Relaxed structures from a DFT study of the P vacancy at the perfect screw dislocation in InP (F-43m)

They can include metastable forms and reference structures, such as a clean host or a free molecule. Learned potentials proposed many of the starting structures, and made any amorphous part.

The defect in the dipole's cell (In288P287, charge +1), relaxed in r2SCAN:
575
Lattice="22.1075 -20.4519 2.0873 21.4886 20.4519 -2.0897 0 0 16.707" pbc="T T T"
In 31.327 10.643 -1.03
P 14.398 9.728 -0.796
P 28.912 9.817 -0.808
In 14.391 7.168 -0.706
P 26.509 6.431 -0.63
P 21.65 9.809 -0.571
In 16.806 10.594 -0.632
In 24.062 10.677 -0.621
P 16.802 13.152 -0.588
In 26.462 14.104 -0.64
P 19.254 6.381 -0.548
In 21.661 7.252 -0.537
P 24.05 13.235 -0.536
In 19.208 14.026 -0.498
P 19.178 16.58 -0.321
In 21.578 17.465 -0.309
In 42.334 0.418 0.042
P 21.469 20.01 -0.01
P 39.939 -0.476 0.05
In 34.834 0.338 0.057
In 6.009 0.495 0.114
P 26.794 -3.772 0.402
In 14.7 -3.07 0.412
P 5.912 3.035 0.42
In 29.194 -2.863 0.502
In 37.416 3.766 0.46
P 35.001 2.89 0.641
P 12.348 -4.043 0.74
In 8.323 3.844 0.682
In 12.287 -6.561 0.819
P 8.328 6.414 0.785
P 31.637 -7.211 0.867
In 32.564 7.217 0.899
P 10.75 9.776 1.021
P 32.552 9.778 1.021
In 30.176 3.758 1.124
In 10.746 7.207 1.132
P 9.84 -7.251 1.183
In 34.04 -6.388 1.249
P 30.165 6.338 1.173
In 13.173 10.583 1.254
In 27.7 10.692 1.303
P 33.995 -3.758 1.372
P 13.23 2.892 1.377
P 15.616 6.343 1.418
P 27.698 13.255 1.41
P 11.147 -0.61 1.524
In 18.026 7.206 1.525
In 25.285 7.279 1.46
P 18.018 9.765 1.471
P 25.284 9.836 1.452
In 20.427 10.636 1.52
In 15.587 14.006 1.488
In 7.336 -2.878 1.569
P 27.764 3.012 1.559
In 15.627 3.783 1.578
P 22.878 6.41 1.556
P 20.413 13.192 1.589
In 22.821 14.065 1.573
P 4.938 -3.789 1.651
In 36.447 -2.998 1.677
P 20.5 2.971 1.722
In 22.897 3.856 1.695
In 27.92 0.48 1.847
P 22.78 16.618 1.762
P 25.507 -0.401 2.019
In 13.458 0.384 2.003
In 20.603 0.427 2.044
P 18.212 -0.461 2.105
P 36.228 -0.462 2.076
In 38.679 0.401 2.134
In 2.365 0.453 2.094
P 7.225 -0.358 2.181
P 20.794 -17.485 2.412
In 23.199 -16.601 2.418
P 23.131 -3.821 2.386
In 18.285 -3.01 2.382
In 25.533 -2.939 2.437
P 15.887 -3.89 2.525
P 38.648 2.939 2.516
In 4.712 3.873 2.525
P 23.178 -14.045 2.567
In 18.335 -13.25 2.609
In 25.587 -13.178 2.646
In 20.743 -9.815 2.615
P 20.741 -7.255 2.558
In 23.147 -6.379 2.566
P 15.922 -14.122 2.715
P 18.334 -10.69 2.668
P 25.59 -10.614 2.673
P 28.007 -7.178 2.726
In 15.895 -6.445 2.665
P 30.449 -3.753 2.722
In 11.034 -3.017 2.7
In 27.997 -9.743 2.817
P 9.55 3.122 2.842
In 33.845 3.794 2.819
In 13.487 -9.858 2.883
P 13.49 -7.303 2.921
In 30.426 -6.34 2.918
P 33.784 6.353 2.95
In 9.475 0.585 3.095
In 31.333 10.664 3.142
P 35.288 -7.304 3.318
In 8.627 -6.331 3.316
P 31.375 3.11 3.302
P 11.984 6.345 3.271
In 28.931 7.236 3.283
P 28.922 9.805 3.349
In 11.987 3.772 3.392
P 14.381 9.765 3.391
P 8.66 -3.758 3.52
P 26.513 6.42 3.531
In 14.393 7.198 3.476
In 16.798 10.608 3.547
In 26.458 14.094 3.529
In 32.799 -3.062 3.571
P 19.244 6.362 3.629
In 21.651 7.239 3.64
P 21.646 9.797 3.605
In 24.055 10.668 3.553
P 16.784 13.169 3.593
P 24.047 13.225 3.638
P 37.673 -3.889 3.734
P 16.854 2.923 3.713
In 26.521 3.869 3.652
In 19.194 14.037 3.685
In 3.695 -2.952 3.788
P 24.124 3 3.79
In 19.262 3.804 3.783
In 40.076 -3.01 3.866
P 19.152 16.593 3.868
In 21.557 17.473 3.879
P 21.846 -0.437 4.126
P 28.934 -0.419 4.109
In 16.899 0.386 4.129
In 24.232 0.457 4.067
In 31.106 0.784 4.116
P 14.461 -0.484 4.247
P 39.98 -0.463 4.155
P 3.517 -0.418 4.176
In 42.377 0.42 4.189
P 21.44 20.018 4.196
In 35.304 0.419 4.322
In 5.893 0.452 4.257
In 21.902 -2.983 4.448
P 24.417 -17.452 4.487
In 19.574 -16.643 4.525
P 19.505 -3.867 4.476
In 19.525 -6.422 4.642
P 26.74 -3.792 4.589
In 14.633 -3.03 4.586
P 5.937 3.016 4.599
P 19.553 -14.086 4.683
P 26.799 -14.023 4.741
In 21.962 -13.21 4.663
P 21.956 -10.651 4.707
In 24.365 -9.783 4.749
P 17.121 -7.295 4.737
P 24.359 -7.221 4.677
In 29.151 -2.958 4.728
In 37.448 3.798 4.659
In 14.718 -13.27 4.837
In 17.124 -9.851 4.77
In 26.766 -6.355 4.782
In 29.207 -13.176 4.927
P 14.717 -10.719 4.928
P 29.207 -10.618 4.921
P 12.193 -3.776 4.888
P 33.014 -0.657 4.854
P 35.04 2.919 4.857
In 8.321 3.959 4.903
P 31.636 -7.257 5.047
In 12.23 -6.37 4.987
P 8.313 6.493 4.976
In 32.566 7.23 5.084
In 31.628 -9.82 5.157
P 10.751 9.785 5.203
P 32.551 9.789 5.193
In 10.753 7.221 5.308
P 9.833 -7.221 5.362
In 34.08 -6.573 5.42
P 30.132 6.455 5.39
P 34.144 -4.047 5.515
In 30.081 3.925 5.478
In 13.169 10.593 5.474
In 27.692 10.679 5.46
P 13.215 2.829 5.59
P 15.609 6.319 5.591
In 25.286 7.267 5.631
P 18.016 9.76 5.643
P 25.28 9.824 5.622
P 27.682 13.238 5.581
In 7.357 -2.923 5.721
P 22.879 6.401 5.727
In 18.02 7.197 5.702
In 20.427 10.633 5.695
In 15.575 13.994 5.689
In 22.826 14.069 5.746
P 4.944 -3.804 5.822
P 27.701 3.031 5.767
In 15.616 3.751 5.766
P 20.416 13.193 5.761
In 36.501 -3.069 5.854
P 20.502 2.966 5.891
In 22.901 3.847 5.87
P 22.79 16.625 5.933
In 9.45 0.548 6.049
P 18.209 -0.475 6.195
P 25.339 -0.416 6.228
In 20.595 0.419 6.169
In 27.694 0.498 6.15
P 36.561 -0.535 6.278
P 7.107 -0.417 6.311
In 38.898 0.404 6.322
In 2.351 0.45 6.314
In 13.359 0.346 6.436
In 18.27 -3.019 6.537
P 20.8 -17.486 6.585
In 23.202 -16.608 6.59
P 23.1 -3.834 6.573
In 25.495 -2.952 6.632
P 23.18 -14.052 6.742
P 20.729 -7.26 6.743
In 23.134 -6.39 6.75
P 15.875 -3.903 6.655
P 38.687 2.933 6.691
In 4.708 3.87 6.678
In 18.342 -13.24 6.79
In 25.587 -13.183 6.825
P 25.579 -10.626 6.849
In 20.74 -9.817 6.797
In 15.892 -6.457 6.823
P 15.931 -14.102 6.907
P 18.331 -10.683 6.854
P 27.982 -7.219 6.897
P 30.418 -3.832 6.884
In 13.484 -9.854 7.02
In 27.991 -9.779 6.99
P 13.479 -7.299 7.017
P 9.539 2.985 6.972
In 33.737 3.78 7.023
In 30.398 -6.394 7.085
In 11.041 -3.127 7.132
P 32.976 -0.672 7.086
P 33.769 6.346 7.129
In 31.327 10.652 7.326
P 11.97 6.339 7.445
In 8.606 -6.354 7.504
In 32.844 -3.19 7.512
P 31.327 2.948 7.473
In 11.939 3.771 7.545
In 28.888 7.309 7.499
P 28.9 9.854 7.535
P 35.269 -7.299 7.578
P 11.152 -0.61 7.614
P 14.397 9.726 7.567
P 8.611 -3.796 7.732
P 26.492 6.434 7.721
In 14.392 7.167 7.652
In 16.804 10.595 7.727
In 24.066 10.671 7.728
In 26.465 14.098 7.707
P 19.26 6.374 7.805
In 21.668 7.243 7.817
P 21.655 9.801 7.78
P 16.796 13.155 7.776
P 24.053 13.229 7.814
P 16.894 2.935 7.896
In 26.495 3.883 7.873
In 19.202 14.028 7.861
P 37.65 -3.905 7.969
In 3.707 -2.94 7.958
P 24.1 3.003 7.984
In 19.291 3.82 7.963
P 19.163 16.582 8.045
In 40.048 -3.016 8.07
In 21.564 17.465 8.053
P 28.874 -0.435 8.234
P 21.744 -0.44 8.32
In 35.16 0.336 8.258
In 17.117 0.406 8.304
In 24.121 0.458 8.282
P 14.781 -0.528 8.4
P 39.959 -0.477 8.439
P 3.595 -0.402 8.363
In 42.349 0.415 8.417
P 21.449 20.008 8.381
In 6.001 0.493 8.474
In 31.207 0.541 8.5
In 21.867 -2.985 8.628
P 24.411 -17.451 8.668
In 19.595 -16.629 8.705
P 19.469 -3.866 8.653
In 21.969 -13.21 8.838
In 19.504 -6.421 8.821
P 26.722 -3.816 8.759
In 14.703 -3.07 8.766
P 5.91 3.034 8.777
In 37.41 3.759 8.808
P 19.563 -14.078 8.858
P 26.801 -14.023 8.92
P 21.957 -10.655 8.884
In 24.364 -9.789 8.928
P 17.096 -7.288 8.918
P 24.352 -7.233 8.855
In 29.12 -2.935 8.852
In 14.698 -13.253 9.02
In 17.106 -9.847 8.951
In 26.758 -6.371 8.954
P 35.004 2.84 8.981
In 8.321 3.843 9.037
In 29.204 -13.157 9.139
P 14.688 -10.691 9.105
P 29.21 -10.601 9.112
P 12.351 -4.04 9.093
P 8.327 6.412 9.141
P 31.628 -7.237 9.226
In 12.288 -6.558 9.173
In 31.637 -9.805 9.341
In 32.559 7.237 9.263
P 10.751 9.773 9.379
P 32.555 9.796 9.377
P 9.841 -7.243 9.535
In 10.745 7.205 9.488
In 34.019 -6.386 9.616
In 30.123 3.949 9.568
P 30.122 6.484 9.551
In 13.171 10.588 9.617
P 33.971 -3.797 9.75
P 13.234 2.892 9.732
In 27.697 10.702 9.663
P 15.621 6.339 9.773
In 25.289 7.28 9.827
P 18.023 9.761 9.824
P 25.285 9.838 9.807
P 27.7 13.263 9.763
In 7.337 -2.879 9.921
P 11.153 -0.609 9.877
P 27.741 3.017 9.932
In 15.633 3.779 9.933
P 22.883 6.406 9.916
In 18.032 7.202 9.878
In 20.433 10.631 9.872
P 20.417 13.188 9.94
In 15.577 14.016 9.852
In 22.825 14.061 9.924
P 4.94 -3.793 10.001
In 36.405 -3.023 10.04
P 20.505 2.967 10.086
In 22.904 3.85 10.073
P 22.783 16.614 10.114
In 27.67 0.46 10.287
P 25.31 -0.421 10.397
In 13.466 0.383 10.357
In 20.606 0.425 10.428
P 18.213 -0.462 10.47
P 36.186 -0.494 10.462
P 7.227 -0.358 10.534
In 2.348 0.449 10.465
In 38.632 0.379 10.513
P 23.087 -3.841 10.742
In 18.286 -3.012 10.742
P 20.801 -17.487 10.77
In 23.203 -16.603 10.775
In 25.48 -2.953 10.792
P 23.178 -14.048 10.923
P 20.723 -7.267 10.914
In 23.127 -6.394 10.922
P 15.887 -3.888 10.881
P 38.638 2.925 10.863
In 4.71 3.873 10.883
In 18.331 -13.257 10.963
In 25.586 -13.182 11.002
P 18.326 -10.697 11.023
P 25.584 -10.62 11.028
In 20.734 -9.825 10.97
In 15.896 -6.443 11.021
P 30.426 -3.774 11.027
P 15.919 -14.131 11.066
P 27.994 -7.191 11.076
In 11.039 -3.015 11.053
In 13.49 -9.85 11.239
In 27.991 -9.751 11.17
P 9.551 3.123 11.196
In 33.79 3.782 11.166
P 13.492 -7.296 11.276
In 30.41 -6.343 11.259
P 33.792 6.349 11.292
In 9.478 0.586 11.445
In 31.282 0.577 11.357
In 31.336 10.677 11.501
P 31.354 3.116 11.612
P 11.985 6.346 11.626
P 35.283 -7.301 11.679
In 8.629 -6.327 11.669
In 11.988 3.772 11.746
In 28.919 7.286 11.694
P 14.385 9.763 11.745
P 28.917 9.844 11.724
In 14.396 7.196 11.829
P 8.664 -3.754 11.872
In 32.742 -2.919 11.866
P 26.512 6.431 11.904
In 16.801 10.607 11.898
In 24.06 10.668 11.91
P 16.79 13.168 11.943
In 26.463 14.092 11.887
In 26.543 3.874 12.027
P 19.248 6.36 11.984
In 21.655 7.239 11.997
P 21.651 9.796 11.959
P 24.052 13.224 11.991
In 19.2 14.037 12.034
P 37.643 -3.878 12.111
In 3.698 -2.957 12.14
P 16.858 2.922 12.071
In 19.266 3.803 12.145
In 40.046 -3.008 12.229
P 24.141 3.005 12.171
P 19.154 16.592 12.213
In 21.558 17.471 12.228
P 29.022 -0.329 12.338
P 3.521 -0.423 12.532
P 21.851 -0.431 12.526
In 16.905 0.386 12.494
In 24.24 0.464 12.515
P 21.434 20.016 12.542
P 14.465 -0.482 12.605
P 39.892 -0.466 12.566
In 42.308 0.413 12.57
In 5.895 0.452 12.61
In 35.033 0.326 12.704
P 24.414 -17.454 12.847
P 19.506 -3.866 12.838
In 21.902 -2.979 12.818
In 19.561 -16.65 12.876
P 26.725 -3.786 12.929
In 14.637 -3.028 12.943
In 29.098 -2.839 12.934
P 19.549 -14.092 13.035
In 21.958 -13.213 13.017
P 24.358 -7.22 13.03
In 19.525 -6.42 13.001
P 5.938 3.016 12.954
In 37.415 3.772 12.996
P 26.799 -14.022 13.097
P 21.954 -10.653 13.061
In 17.125 -9.85 13.127
In 24.363 -9.781 13.102
P 17.122 -7.295 13.094
In 26.765 -6.345 13.124
P 32.686 -0.606 13.07
In 14.718 -13.271 13.189
P 12.196 -3.771 13.244
P 35.018 2.883 13.18
In 29.208 -13.172 13.282
P 14.72 -10.719 13.281
P 29.21 -10.613 13.275
In 12.234 -6.363 13.343
In 8.322 3.962 13.257
P 8.315 6.497 13.33
P 31.64 -7.241 13.391
In 32.566 7.232 13.422
In 31.631 -9.807 13.509
P 32.556 9.792 13.544
P 10.752 9.795 13.554
P 9.835 -7.21 13.718
P 30.153 6.419 13.745
In 10.754 7.227 13.661
In 34.078 -6.523 13.765
P 34.114 -3.974 13.817
In 30.169 3.86 13.766
In 13.171 10.602 13.82
In 27.694 10.685 13.841
P 13.213 2.829 13.943
P 15.61 6.318 13.943
P 27.682 13.242 13.948
In 25.288 7.274 13.997
P 18.019 9.759 13.993
P 25.28 9.83 13.985
In 20.429 10.634 14.046
In 15.584 14 14.035
In 7.362 -2.923 14.073
P 27.772 3.032 14.124
In 15.614 3.751 14.119
P 22.881 6.408 14.09
In 18.02 7.197 14.052
P 20.421 13.193 14.11
In 22.831 14.069 14.098
P 4.95 -3.806 14.174
In 36.466 -3.025 14.229
In 22.907 3.854 14.234
P 20.508 2.97 14.255
P 22.798 16.624 14.278
In 9.453 0.549 14.399
In 27.964 0.495 14.501
P 18.217 -0.471 14.564
P 25.53 -0.374 14.614
In 20.604 0.424 14.556
P 36.309 -0.514 14.733
P 7.113 -0.417 14.661
In 38.703 0.381 14.718
In 2.347 0.451 14.662
In 13.354 0.346 14.79
P 20.783 -17.49 14.941
In 23.189 -16.611 14.945
P 23.135 -3.814 14.932
In 18.276 -3.015 14.899
P 15.879 -3.9 15.013
In 25.533 -2.915 14.987
P 38.652 2.927 15.044
In 4.707 3.873 15.03
P 23.178 -14.052 15.097
In 18.336 -13.246 15.142
P 20.743 -7.251 15.099
In 23.15 -6.373 15.104
In 25.586 -13.177 15.179
P 18.336 -10.686 15.208
P 25.585 -10.616 15.202
In 20.744 -9.812 15.151
P 27.993 -7.196 15.243
In 15.896 -6.454 15.179
P 30.385 -3.781 15.18
P 15.928 -14.119 15.254
In 27.998 -9.764 15.341
P 9.54 2.986 15.324
In 33.79 3.819 15.328
In 13.489 -9.852 15.372
P 13.483 -7.296 15.371
In 30.41 -6.37 15.424
In 11.04 -3.126 15.486
P 33.787 6.372 15.47
P 31.444 2.833 15.724
In 32.797 -3.334 15.844
In 31.958 0.233 15.784
P 11.969 6.341 15.796
P 35.275 -7.285 15.912
In 8.607 -6.352 15.863
In 11.938 3.774 15.896
In 28.925 7.262 15.854
P 11.148 -0.61 15.968
P 8.611 -3.794 16.088
P 16.887 2.938 16.249
In 26.521 3.879 16.187
P 37.656 -3.897 16.309
In 3.714 -2.939 16.307
P 24.126 3.002 16.336
In 19.283 3.828 16.312
In 40.057 -3.018 16.416
P 29.39 -0.357 16.574
In 24.229 0.456 16.637
P 3.605 -0.401 16.703
P 21.823 -0.423 16.681
In 17.104 0.41 16.658
P 14.773 -0.529 16.754
P 24.408 -17.45 17.019
P 19.492 -3.853 17.008
In 21.894 -2.97 16.984
In 19.569 -16.641 17.057
P 19.557 -14.085 17.212
In 21.965 -13.208 17.191
P 21.966 -10.648 17.237
P 24.381 -7.209 17.207
In 19.517 -6.41 17.175
P 26.803 -14.019 17.272
In 17.115 -9.839 17.303
In 24.374 -9.772 17.28
P 17.108 -7.28 17.271
In 26.792 -6.336 17.308
In 14.716 -13.243 17.366
In 29.206 -13.149 17.491
P 14.698 -10.682 17.456
P 29.215 -10.589 17.464
In 31.642 -9.79 17.692
